Simulation summary

We ran HSE06-D3(BJ)//r²SCAN+rVV10 on the etch step (*O)3Si(CH3) + HF(g) → (*O)3SiF + CH4(g) (HF replacing CH3) on a-SiO2 with 4.1 Si-CH3 groups/nm² (initial d(Si-O) = 1.61, 1.64, 1.66 Å and d(Si-C) = 1.84 Å at the reacting Si, 1.84 Å bond broken, cell area 1.45 nm²) (remark: not checked against measurements; may include the release of crowding strain; one patch of a glass that a learned potential made; one site of one small amorphous model) and found that its reaction energy (from the separated reactants to the separated products) is -1.55 eV, its reaction energy (from the separated reactants to the adsorbed products, before desorption) is -1.67 eV and its desorption energy of the gaseous product is 0.12 eV.

We ran optB88-vdW//rev-vdW-DF2 on the dissociation step *CH2C(C)CH → *CH2CC + *CH on the (0001) facet of Ru (remark: not checked against measurements) and found that its reaction energy (each species adsorbed separately) is -0.48 eV.

When the reaction MoO2Cl2* + Si* → MoO2Cl* + SiCl* on Si-terminated hexagonal MoSi2(10-11) is calculated with rev-vdW-DF2 (remark: this method puts whole depositions too far uphill), the reaction energy (each species adsorbed separately) is -0.30 eV.

We ran r²SCAN+rVV10//rev-vdW-DF2 on the reaction Al(CH3)2* → Al(CH3)* + CH3* on Cu(111) (remark: this method puts whole depositions too far uphill) and found that its reaction energy (each species adsorbed separately) is 0.10 eV.

We ran optB88-vdW//r²SCAN+rVV10 on the reaction C4H7O* → C3H7* + CO* at a full inhibitor layer of butanoic acid (bound by nPrCOOH → C4H7O* + O* + ½ H2; 3.9 per nm²) on bare Mo(110) (1.54 nm² cell) (remark: r2SCAN+rVV10 missed its lab check on layers' densities and losses; the products may lie far above their lowest places) and found that its reaction energy (to the adsorbed products) is 1.33 eV.

We ran r²SCAN+rVV10//rev-vdW-DF2 on decomposition of adsorbed Al(CH2CHCH2)(C2H5)2 to adsorbed Al(C2H5)2 and adsorbed CH2CHCH2 on Al/Co-terminated CoAl(110) (remark: this method puts whole depositions too far uphill; a bond is so stretched that an adsorbate may be little more than its pieces; the slab's lower magnetic state isn't used) and found that its reaction energy (each species adsorbed separately) is -0.31 eV.

We ran RPBE//rev-vdW-DF2 on the reaction Ti(cyclo[CCHCHCHCH])* → Ti* + cyclo[CCHCHCHCH]* on Si-terminated C54-TiSi2(111) precovered with 2.2 Ti(Cp) per nm² (1.82 nm² cell) (remark: this method puts whole depositions too far uphill; the program warned about an electronic state) and found that its reaction energy (each species adsorbed separately) is 1.60 eV.

When the elementary step WOCl3* + * → WCl3* + O* on W(110) is calculated with RPBE//rev-vdW-DF2 (remark: this method puts whole depositions too far uphill), the reaction energy (each species adsorbed separately) is -0.35 eV.

We ran r²SCAN+rVV10 on the reaction Ta-N + HF → Ta-F + H-N of one molecule with one Ta-N bond in a-Ta3N5 (single typical site: bond length 1.91 Å, Ta under attack with 5 N neighbors, departing N with 3 Ta neighbors and angles to the bond of 118° and 127°) (remark: this method missed its lab check on reaction energies; a learned potential made the glass; other bonds change too; the search is unsure in glasses with a metal; the molecule splits at another bond first; the attacked bond doesn't fully break) and found that its reaction energy (from the free gas and the empty glass, negative if favourable) is -0.26 eV.

We ran r²SCAN+rVV10//rev-vdW-DF2 on the dissociation step *CCHCHCH(C)O → *CHCHC + *CCHO on the (211) facet of Ir (remark: not checked against measurements) and found that its reaction energy (each species adsorbed separately) is -0.78 eV.

When the reaction [C5H7O2]* + MoCl5 → Cl* + [C5H7O2]MoCl4* at a full inhibitor layer of acetylacetone (enol) (bound by Hacac + OH* → C5H7O2* + H2O; 2.8 per nm²), less one molecule per cell, on Cu2O(100) with 5.6×10¹⁴ cm⁻² bridging OH (copper native oxide model) (1.43 nm² surface unit cell) is calculated with rev-vdW-DF2//r²SCAN+rVV10 (remark: not checked against measurements; its electronic state is in doubt; other bonds change too), the reaction energy (from the separated reactants to the adsorbed products) is -1.04 eV.

We ran r²SCAN+rVV10//rev-vdW-DF2 on the reaction W(CH3NCH2)(N(CH3)2)* → W(N(CH3)2)* + CH3NCH2* on Si-terminated tetragonal WSi2(112) (remark: this method puts whole depositions too far uphill; the surface itself rearranges) and found that its reaction energy (each species adsorbed separately) is 0.58 eV.